DSH gives neutral V_Sb in Al8P3As4Sb (space group Pm) (supercell of 64 atoms) (remark: doubtful) a theoretical maximum bandgap in the neighbourhood of the Fermi energy of 0.829 eV.

DFT (PBEsol) predicts that a SrCuGe(11-20) slab (space group P-6m2) (thickness t = 10.4 Å) has an electron work function of 3.46 eV.

r2SCAN+rVV10 predicts that Fe_Pt in Tl2PtCl6 (thallous chloroplatinate) (space group Fm-3m) (substituted fraction x = 1/4) has a total magnetic moment per cell of 4 Bohr magnetons and a maximum site-projected spin moment of 3.533 Bohr magnetons.

HSE06 hybrid DFT gives neutral V_Te (site 1 of 6) in CdHg5Te6 (space group P1) (supercell of 24 atoms) a theoretical maximum bandgap in the neighbourhood of the Fermi energy of 0.686 eV and a theoretical energy gap between occupied and unoccupied states of 0.686 eV.

r2SCAN meta-GGA predicts that an YbCdSn(10-10) slab (space group P-62m) (thickness t = 12.9 Å) has a surface energy γ of 0.94 J/m^2.

r2SCAN meta-GGA predicts that Ag_Cu in CaCu3Ir4O12 (space group Im-3) (substituted fraction x = 1/6) has a lattice constant a of 7.478 Å, a ⟨d⟩ from the doped site to its 4 NNs of 2.040 Å and a relative variation of the volume per atom of 1.324 %.

r2SCAN+SOC predicts that a Mo4BSi(101) slab (space group P4/mcc) (thickness t = 9.2 Å) has a surface energy γ of 2.67 J/m^2.

r2SCAN meta-GGA predicts that Ga substituting for In (6-fold site) in CaMnIn4Se8 (space group R3m) (1 in 8) has a substitution energy E_sub of 0.52 eV.

HSE06 hybrid DFT gives neutral Cd_Te in MgCd7Se6Te2 (space group C2) (supercell of 32 atoms) a theoretical maximum bandgap in the neighbourhood of the Fermi energy of 1.231 eV and a theoretical energy gap between occupied and unoccupied states of 1.231 eV.

HISS predicts that the (010) surface of Sr2HfPbO6 (space group P21/c) (11.8 Å film) has a theoretical lowest direct bandgap of 4.122 eV.

HSE12s gives a V5Mo4Rh(101) slab (space group P4/mmm) (thickness t = 11.9 Å) (remark: doubtful: it includes the strain energy of another functional's geometry) a surface energy γ of 3.21 J/m^2.

OFR2 gives RhCu2 (space group P-3m1) (remark: doubtful: it includes the strain energy of another functional's geometry) an E_f of 0.04 eV atom⁻¹.

SG4 gives a LaRu2SiAs(100) slab (space group I4mm) (thickness t = 10.5 Å) (remark: doubtful: it includes the strain energy of another functional's geometry) a surface energy γ of 2.05 J/m^2.

HSEsol predicts that FrZnI3 (space group Cmc2_1) has a theoretical lowest direct bandgap of 4.044 eV.

DFT (PBEsol) predicts that Pd6Cu6InSn2 (space group C2/m) has a theoretical band gap of 0.00 eV.

DFT (PBEsol) predicts that V2W (space group P63/mmc) has a volume per atom of 13.8 Å³/atom.